First-principles data

- Sm2SbO2 [I4/mmm]: HSE06 hybrid DFT computed band gap 0.00 eV
- ScAl3N4 [Amm2], +2% biaxial strain in the (010) plane: QSGW computed band gap 4.94 eV
- rhombohedral Ge1 La2 Rh3 [R3̄m], in the Y₂Rh₃Ge lattice: DFT (PBEsol) computed band gap 0.00 eV
- cubic lithium zinc antimonide [F4̄3m]: HSE06 hybrid DFT computed band gap 1.40 eV